Within r²SCAN, KCrP$_2$S$_7$ (#5) is found to have a shear modulus of elasticity of 12.0 GPa, an elastic modulus of 30.2 GPa, a Poisson's ratio of 0.26, a ρ of 2.37 g/cm3, a hydrostatic bulk modulus of 18.2 GPa and a universal anisotropy index (5G_V/G$_R$ + K$_V$/K$_R$ − 6) of 3.5.

Within r2SCAN+rVV10, Ca6CuSb2 (P-62m) is found to have a ħω_p (intraband, unscreened) of 1.63 eV, a lowest bare plasma energy over all polarisations of 0.44 eV, an energy of the lowest plasmon mode of 11.57 eV, a quasi-static Q$_{LSPR}$ (−ε$_1$/ε$_2$) at 633 nm of 0.32, a solar absorptance α$_s$ (opaque) of 56 % and a visible light transmittance of a 10 nm film of 64 %.